Simulation summary

PBE predicts that MoTa (space group Cmmm) ((100) biaxial strain, ε = +2.25%) has a maximum first-shell bond length around molybdenum of 2.863 Å and a strain along the (100) plane normal of -1.863 %.
PBEsol gives MoTi3CN3 (space group Amm2) a maximum first-shell bond length around molybdenum of 2.244 Å.
r2SCAN+D3(BJ) predicts that W2Mo2Se3Te5 (space group Pm) (-0.75% biaxial strain in the (001) plane) has a maximum first-shell bond length around molybdenum of 2.839 Å and a strain along the (001) plane normal of 0.858 %.
PBE gives WMoN2 (space group Pmma) a maximum first-shell bond length around molybdenum of 2.203 Å.
PBE gives WMoGeSi3 (space group Amm2) (+2% uniaxial strain along [100]) a maximum first-shell bond length around molybdenum of 2.682 Å and an average strain perpendicular to the loading direction of -0.267 %.
PBEsol predicts that CrMo5N6 (space group C2/m) ((001) biaxial strain, ε = -3%) has a maximum first-shell bond length around molybdenum of 2.174 Å and a strain along the (001) plane normal of 1.804 %.
r2SCAN predicts that Mo2WN3 (space group Cmc21) ((001) biaxial strain, ε = +0.75%) has a maximum first-shell bond length around molybdenum of 2.207 Å and a strain along the (001) plane normal of -0.448 %.
rev-vdW-DF2 gives MoO3 (space group Cmcm) (under uniaxial strain of -2.4% in the [001] direction) a maximum first-shell bond length around molybdenum of 1.679 Å and an average strain perpendicular to the loading direction of 1.386 %.
r2SCAN+D3(BJ) gives Mo4Se3S5 (space group Cm) ((100) biaxial strain, ε = -3.6%) a maximum first-shell bond length around molybdenum of 2.508 Å and a strain along the (100) plane normal of 1.565 %.
PBE predicts that MoW2O9 (space group Cmmm) (under uniaxial strain of +2% in the [100] direction) has a maximum first-shell bond length around molybdenum of 1.916 Å and an average strain perpendicular to the loading direction of -0.269 %.
PBE+D3(BJ) gives MoTaS4 (space group Cm) ((100) biaxial strain, ε = +0.75%) a maximum first-shell bond length around molybdenum of 2.424 Å and a strain along the (100) plane normal of -0.254 %.
rev-vdW-DF2 gives WMoO6 (space group Pm) (+1% biaxial strain in the (001) plane) a maximum first-shell bond length around molybdenum of 2.141 Å and a strain along the (001) plane normal of -1.505 %.
PBEsol gives ReMoS2Te2 (space group Imm2) a maximum first-shell bond length around molybdenum of 2.341 Å.
PBE+D3(BJ) gives ReMoS4 (space group Pm) ((001) biaxial strain, ε = +1%) a maximum first-shell bond length around molybdenum of 2.449 Å and a strain along the (001) plane normal of -0.789 %.
PBE+D3(BJ) predicts that WMoTe4 (space group P21/m) (+1.5% uniaxial strain along [100]) has a maximum first-shell bond length around molybdenum of 2.905 Å and an average strain perpendicular to the loading direction of -0.509 %.
PBE+D3(BJ) gives MoW3S8 (space group Imm2) ((010) biaxial strain, ε = -2%) a maximum first-shell bond length around molybdenum of 2.392 Å and a strain along the (010) plane normal of 0.681 %.